DFT results

Calculations on Ta5Si (Cmmm) with DFT-r2SCAN yield a resistivity rise at 300 K of 0.35 % per K, a resistivity at 77 K of 6.2 μΩ cm, a resistivity of 8nm wire along best of three axes at 300 K of 42 μΩ cm, a current weighted mean free path at 300 K of 4.9 nm, a Drude lifetime at 300 K of 9.7 fs and an electronic thermal conductivity by Wiedemann Franz at 300 K of 21 W/(m K). Calculations on YPtP (P-6m2) with PBEsol + spin-orbit coupling yield a resistivity rise at 300 K of 0.36 % per K, a resistivity at 77 K of 5.2 μΩ cm, a resistivity of 8nm wire along best of three axes at 300 K of 37 μΩ cm, a current weighted mean free path at 300 K of 6.0 nm, a Drude lifetime at 300 K of 8.7 fs and an electronic thermal conductivity by Wiedemann Franz at 300 K of 24 W/(m K). Calculations on Cu4Si (I4/m) with DFT-r2SCAN yield a resistivity rise at 300 K of 0.37 % per K, a resistivity at 77 K of 0.79 μΩ cm, a resistivity of 8nm wire along best of three axes at 300 K of 16 μΩ cm, a current weighted mean free path at 300 K of 17 nm, a Drude lifetime at 300 K of 15 fs and an electronic thermal conductivity by Wiedemann Franz at 300 K of 130 W/(m K). With DFT-r2SCAN, we obtain for Pd3B (Pnma) a resistivity rise at 300 K of 0.38 % per K, a resistivity at 77 K of 2.3 μΩ cm, a resistivity of 8nm wire along best of three axes at 300 K of 24 μΩ cm, a current weighted mean free path at 300 K of 9.6 nm, a Drude lifetime at 300 K of 16 fs and an electronic thermal conductivity by Wiedemann Franz at 300 K of 50 W/(m K). Calculations on ThNiIn (P-62m) with DFT-r2SCAN yield a resistivity rise at 300 K of 0.34 % per K, a resistivity at 77 K of 11 μΩ cm, a resistivity of 8nm wire along best of three axes at 300 K of 50 μΩ cm, a current weighted mean free path at 300 K of 5.2 nm, a Drude lifetime at 300 K of 10 fs and an electronic thermal conductivity by Wiedemann Franz at 300 K of 13 W/(m K). Calculations on ordered Hf0.25Zr0.75C (Pm-3m) with DFT-r2SCAN yield a resistivity rise at 300 K of 0.51 % per K, a resistivity at 77 K of 1.0 μΩ cm, a resistivity of 8nm wire along best of three axes at 300 K of 47 μΩ cm, a current weighted mean free path at 300 K of 21 nm, a Drude lifetime at 300 K of 27 fs and an electronic thermal conductivity by Wiedemann Franz at 300 K of 40 W/(m K). Calculations on SrZnSn (P63/mmc) with PBEsol + spin-orbit coupling yield a resistivity rise at 300 K of 0.34 % per K, a resistivity at 77 K of 15 μΩ cm, a current weighted mean free path at 300 K of 22 nm, a Drude lifetime at 300 K of 25 fs, an electronic thermal conductivity by Wiedemann Franz at 300 K of 10 W/(m K) and a plasma energy of 1.6 eV. With DFT-r2SCAN, we obtain for Sc2CoAl4Si2 (I4/mmm) a resistivity rise at 300 K of 0.40 % per K, a resistivity at 77 K of 1.7 μΩ cm, a resistivity of 8nm wire along best of three axes at 300 K of 34 μΩ cm, a current weighted mean free path at 300 K of 14 nm, a Drude lifetime at 300 K of 26 fs and an electronic thermal conductivity by Wiedemann Franz at 300 K of 36 W/(m K).